Calculated properties

Ga₃InO₆ (R32) | SevenNet-l3i5 (machine-learned potential) | ΔE relative to the R3 configuration 23.64 meV atom⁻¹
Al₂InO₆Sc (R32), R32 order with 100% unlike pairs | DFT (r2SCAN) (remark: doubtful: it includes the strain energy of another functional's geometry) | ΔE relative to the R3 configuration 3.931 meV atom⁻¹
GaIn₃O₆ (R3̄), R-3 order with 12% unlike pairs | DFT-LDA (remark: doubtful: it includes the strain energy of another functional's geometry) | ΔE relative to the R3 configuration 7.631 meV atom⁻¹
Mg2TiSiO6 (R-3), R-3 order with 100% unlike pairs | DFT-LDA (remark: doubtful: it includes the strain energy of another functional's geometry) | ΔE relative to the R3 configuration 9.546 meV atom⁻¹
In₃O₆Sc (R3̄) | hybrid DFT (HSE06) (remark: doubtful: it includes the strain energy of another functional's geometry) | ΔE relative to the R3 configuration -5.967 meV atom⁻¹
AlGa₃O₆ (R32), R32 order with 38% unlike pairs | DFT (PBE) (remark: doubtful: it includes the strain energy of another functional's geometry) | ΔE relative to the R3 configuration 1.719 meV atom⁻¹
GaInO₆Sc₂ (R3̄), R-3 order with 100% unlike pairs | DFT (PBEsol) | ΔE relative to the R3 configuration 8.703 meV atom⁻¹
Al₃GaO₆ (R3̄), R-3 order with 50% unlike pairs | MACE-MPA-0 (machine-learned potential) | ΔE relative to the R3 configuration 3.216 meV atom⁻¹